First-principles data

Crystal	Symmetry	System	Functional	Remark	Result
Mg3CdO4	Pmmm	-	DFT (PBEsol)	-	bulk elastic modulus 155 GPa
ZrSn2S2Se4	P3m1, no. 156	-	r2SCAN+D3(BJ)	-	me* 0.49 mₑ
MoPt3Al2	P4/mmm	-	rSCAN	doubtful: it includes the strain energy of another functional's geometry	formation energy -0.75 eV atom⁻¹
ZnHg4Se4Te	I-4m2, no. 119	-	DFT (r2SCAN)	-	formation energy -0.34 eV atom⁻¹
InGa2AsSb2	P3m1, no. 156	-3% biaxial strain parallel to (10-10)	DFT (r2SCAN)	-	lattice constant c 10.35 angstrom; density 5.699 g/cm3; average distance from each atom to its closest neighbor 2.582 angstrom; d_min(Ga–first shell) 2.551 angstrom; maximum first-shell Ga–neighbour separation r_max 2.646 angstrom; ε⊥ (normal to the (10-10) plane) 2.243 %
SrMgZnSi2	I-4m2	-	WC	-	formation energy -0.34 eV atom⁻¹
1T-platinum(IV) selenide	-	+1% uniaxial deformation along [11-20]	r2SCAN+D3(BJ)	-	density of states within about 0.2 eV of the Fermi energy 0.161 states/eV per atom; ⟨vF⟩ 3.456 10⁵ m/s; energy difference ΔE with respect to the unstrained lattice 0.863 meV/atom; tension-positive uniaxial stress 1.257 GPa
Mg3Hg3S4Te2	P3m1, no. 156	-	MACE-MPA-0 (machine-learned potential)	-	formation energy -0.59 eV atom⁻¹
Rb2CsKAg4S4	C2/m, no. 12	(100) biaxial strain, ε∥ = +2%, ε⊥ = 0	hybrid DFT (HSE06)	-	lowest optical phonon frequency at Γ (imaginary shown as negative) 42.24 cm-1
AuAlO2	Pna21, no. 33	-	hybrid DFT (HSE06)	-	lowest optical phonon frequency at Γ (imaginary shown as negative) 51.61 cm-1
Hf3NbC4	P4/mmm, no. 123	-	PBEsol+DMFT	-	maximum long-time d-shell magnetic moment in the paramagnetic phase 0.073 μ_B; largest equal-time local magnetic moment of any d shell 1.642 μ_B; QP mass enhancement 1.019
CdHgZnS3	Pmm2	-	Stillinger-Weber (force field)	without LO-TO splitting	top zone-centre optical mode 440 cm-1
AlAgCu2	P4mm, no. 99	-	vdW-DF2	-	density of states within about 0.2 eV of the Fermi energy 0.269 states/eV per atom; ⟨vF⟩ 11.40 10⁵ m/s
HfTaTi2N4	I4/mmm, no. 139	-	PET-OMAD-S (machine-learned potential)	-	bulk elastic modulus 281 GPa
Pd2PtSe6	R-3, no. 148	-	r2SCAN+rVV10	-	calculated electronic band gap 0.00 eV
Sc2ZnGa	Fm-3m, no. 225	-	DFT (PBEsol)	-	density of states within about 0.2 eV of the Fermi energy 0.674 states/eV per atom; ⟨vF⟩ 3.037 10⁵ m/s; directionally averaged bare plasma frequency 3.290 eV; bulk resistivity × MFP, directional mean 16.65 10⁻¹⁶ Ω m²